At the r2SCAN level, Ba4Ir3O10 (P2_1/c, monoclinic) shows a C11 of 182 GPa, a C12 of 82.4 GPa, a C13 of 78.3 GPa, a C22 of 165 GPa, a C23 of 85.2 GPa and a C33 of 158 GPa.